Calculated properties

| Crystal | Symmetry | Functional | 450 nm reflectance [%] | 550 nm reflectance [%] | 633 nm reflectance [%] | 650 nm reflectance [%] |
|---|---|---|---|---|---|---|
| orthorhombic Nb2TiB4 | Immm | r2SCAN meta-GGA | 48 | 50 | 54 | 54 |
| orthorhombic SnInNb6 | Amm2 | r2SCAN meta-GGA | 51 | 53 | 56 | 57 |
| tetragonal GaZn4Ag3 | P4/mmm | r2SCAN meta-GGA | 80 | 85 | 85 | 85 |
| monoclinic AgNiLa3 | C2/m | r2SCAN meta-GGA | 53 | 57 | 62 | 62 |
| Mg5Ga | P-6m2 | r2SCAN meta-GGA | 87 | 89 | 88 | 88 |
| Lu8Te | P-62m | r2SCAN meta-GGA | 54 | 52 | 53 | 52 |
| rhombohedral AlGaAg2Sc4 | R-3m | r2SCAN meta-GGA | 43 | 47 | 49 | 49 |
| orthorhombic Rh2SiAs | Pmn21 | r2SCAN meta-GGA | 46 | 49 | 48 | 47 |